Calculated properties

Q: What does r2SCAN meta-GGA give for tetragonal Cu6 S8 Ta1 V1 in P-4m2 (calculated at 600 K)?
A: The single-grain lattice thermal conductivity κl (a axis, 100 nm grain) is 1.5 W m-1 K-1, the b-axis κph within one 100 nm crystallite is 1.5 W m-1 K-1 and the grain-interior phonon thermal conductivity parallel to c at 100 nm grain size is 1.5 W m-1 K-1.

Q: What does r2SCAN+U give for orthorhombic Fe1 O8 Ru1 Sr4 in Cmmm (calculated at 600 K)?
A: The single-grain lattice thermal conductivity κl (a axis, 100 nm grain) is 2.0 W m-1 K-1, the b-axis κph within one 100 nm crystallite is 1.7 W m-1 K-1 and the grain-interior phonon thermal conductivity parallel to c at 100 nm grain size is 2.0 W m-1 K-1.

Q: What does r2SCAN meta-GGA give for ilmenite NaSbO3 (calculated at 300 K)?
A: The single-grain lattice thermal conductivity κl (a axis, 100 nm grain) is 7.6 W m-1 K-1, the b-axis κph within one 100 nm crystallite is 7.6 W m-1 K-1 and the grain-interior phonon thermal conductivity parallel to c at 100 nm grain size is 2.1 W m-1 K-1.

Task: estimate the r2SCAN+U result for tetragonal Ba3 Fe2 O6 in I4/mmm (calculated at 600 K).
Answer: single-grain lattice thermal conductivity κl (a axis, 100 nm grain) 2.6 W m-1 K-1, b-axis κph within one 100 nm crystallite 2.6 W m-1 K-1 and grain-interior phonon thermal conductivity parallel to c at 100 nm grain size 1.5 W m-1 K-1